Within GW (G0W0 from PBE), ordered Hf0.5Zr0.5O2 in P-4m2 (P = 3 GPa) is found to have a theoretical Eg^dir of 6.055 eV.
Within PBE+rVV10L, FeTiO3 (ferrous titanate) in R-3 (in the unit cell of FeNiO3) is found to have a DOS near EF (about ±0.2 eV) of 0.320 states/eV per atom, a spin polarization P close to the Fermi level of -99.99 % and a maximum spin magnetic moment on a single atom of 3.477 μB. In the lab, unstrained FeTiO3 (R-3) shows an ordered moment of 4 μB (for Fe, approximate, neutron diffraction).
Bi2 Fe1 O6 Sc1 in R3 (+2% isotropic strain within the (0001) plane) was studied in LAK, where its total magnetic moment per atom equals 0.50 μ_B/atom.
Within revTPSS, Co1 Mn1 Pt6 in P4/mmm is found to have a total magnetic moment per atom of 0.92 μ_B/atom.